When ZrCl3Br (Pmn21, orthorhombic) is calculated with HSE06+D3(BJ), the computed direct band gap is 5.127 eV.

We ran PET-OMat-S (machine-learned potential) on ZrTiSi (P4/nmm, tetragonal) and found that its E_form is -0.77 eV per atom.

When Al4P3Bi (R3m) is calculated with r²SCAN, the computed band-gap energy is 0.00 eV.

When Ca6MgCd3In2 (I4mm) (on the lattice of Ca6MgCd3Al2) is calculated with GGA-PBEsol, the near-Fermi-level density of states (DOS, window half-width ≈ 0.4 eV) is 0.582 states/eV per atom.

When RbLiSnCl6 (P312) is calculated with HSE, the lowest zone-center optical phonon frequency (negative if imaginary) is 46.80 cm⁻¹.

When ordered ZnS0.6Se0.2Te0.2 (R3m, rhombohedral) is calculated with r²SCAN, the E_form is -0.83 eV per atom.

We ran GGA-PBEsol on BaMg2N2 (P-3m1) (remark: without LO-TO splitting) and found that its ω_max(Γ) is 477 cm⁻¹.

We ran HSE12 on AgRu7 (P4/mmm, tetragonal) and found that its volume per atom is 13.7 Å³ per atom.

We ran LDA on SrLa2TiO6 (R-3, rhombohedral) and found that its harmonic average of the effective mass of holes over crystal directions is 1.558 m_0.

We ran r²SCAN on V6Mn4CoPd (I4/mmm, tetragonal) (remark: doubtful; without LO-TO splitting) and found that its ω_max(Γ) is 294 cm⁻¹.

We ran GGA-PBEsol on ordered Cd0.4Zn0.6S0.4Te0.6 (R3m, rhombohedral) (ε_biax = +2.4% in the (0001) plane) and found that its strain-induced change in total energy is 8.733 meV atom⁻¹ and its avg. in-plane stress (+ = tension) is 2.134 GPa.

We ran GGA-PBEsol on VIr3 (P63/mmc, hexagonal) and found that its room-temperature resistivity is 11.5 micro-ohm cm.

We ran r²SCAN on CdSiBr6 (R-3, rhombohedral) and found that its E_form is -0.84 eV per atom.

We ran MS1 on KCd2InTe4 (I-42m, tetragonal) and found that its harmonic average of the effective mass of holes over crystal directions is 0.387 m_0.

When ZrSiC2 (P3m1) is calculated with LDA, the volume per atom is 12.8 Å³ per atom.

When aluminium oxide (Al2O3) (Cmc21, orthorhombic) (ε_biax = +3% in the (001) plane) is calculated with DD-r²SCANH, the computed direct band gap is 8.163 eV. When unstrained Al2O3 (α, R-3c) is measured, the band gap is 8.8 eV (direct).

When NiCu2Al (P4/mmm) is calculated with EAM (force field) (remark: without LO-TO splitting), the ω_max(Γ) is 301 cm⁻¹.

We ran r²SCAN on YMoGa (P4/nmm, tetragonal) and found that its mass per unit volume is 6.966 g cm⁻³, its average nearest-neighbor distance is 2.772 angstrom, its unit cell dimension a is 3.903 angstrom, its lattice parameter c is 7.967 angstrom and its mean Ga-site bond distance (CN = 9) is 2.862 angstrom.

When Zr2SnS2Se4 (P3m1, trigonal) (ε_[11-20] = +2.4%, uniaxial) is calculated with HSE06+D3(BJ), the volume per atom is 23.4 Å³ per atom.

When ordered BeSn0.5Si0.5P2 (I-4, tetragonal) (ε_biax = +2% in the (001) plane) is calculated with MACE-MPA-0 (machine-learned potential), the volume per atom is 18.7 Å³ per atom.

We ran GGA-PBEsol on Zr2TaRh9 (P-3m1, trigonal) and found that its E_form is -0.68 eV per atom.

When ZrTa2AlC2 (P63mc) is calculated with GGA-PBEsol, the elastic constant C33 is 327.5 GPa, the elastic constant C44 is 154.5 GPa, the ν (Hill average) is 0.211, the isotropic aggregate VP is 6.209 km/s, the speed of sound (shear waves, polycrystal) is 3.760 km/s and the ΘD (elastic) is 515.0 K.

We ran PET-OMAD-S (machine-learned potential) on InAsO4 (Cmcm) and found that its G_Hill is 40.70 GPa, its Young's modulus (Voigt–Reuss–Hill average) is 104.0 GPa, its ν (Hill average) is 0.277, its isotropic aggregate VP is 5.008 km/s, its speed of sound (shear waves, polycrystal) is 2.782 km/s and its ΘD (elastic) is 388.8 K.

We ran GGA-PBEsol on NiCuTe (F-43m, cubic) (ε_biax = -2% in the (001) plane) and found that its computed band-gap energy is 0.00 eV.

We ran HSE on AgInSe2O8 (C2/m, monoclinic) and found that its mean In-site bond distance (CN = 6) is 2.153 angstrom.

We ran SCAN on SrPdAs (P63/mmc, hexagonal) and found that its near-Fermi-level density of states (DOS, window half-width ≈ 0.2 eV) is 0.626 states/eV per atom.

We ran GGA-PBEsol on NaBi2TaO6 (R3, rhombohedral) (ε_biax = -3% in the (10-10) plane) (remark: without LO-TO splitting) and found that its ω_max(Γ) is 720 cm⁻¹.

When Sc3C2 (C2/m, monoclinic) is calculated with PET-MAD-S 1.6 (machine-learned potential) (remark: doubtful: it relaxed to a cell whose proportions differ from the given one's by over 8%), the volume per atom is 15.5 Å³ per atom.

When AgCu2InS4 (I-42m, tetragonal) is calculated with BEEF-vdW, the computed band-gap energy is 0.00 eV.

When LaAuMgSb2 (P3m1) is calculated with GGA-PBEsol (remark: without LO-TO splitting), the ω_max(Γ) is 253 cm⁻¹.

When Cu3Sn2S2 (R-3m, rhombohedral) is calculated with GGA-PBEsol, the compression modulus is 64 GPa.

We ran GGA-PBEsol on Nb3VMo4 (P4/mmm) and found that its near-Fermi-level density of states (DOS, window half-width ≈ 0.2 eV) is 0.609 states/eV per atom, its G_Hill is 80.57 GPa, its Young's modulus (Voigt–Reuss–Hill average) is 216.8 GPa, its elastic constant C11 is 407.5 GPa, its elastic constant C12 is 144.8 GPa and its elastic constant C13 is 146.4 GPa.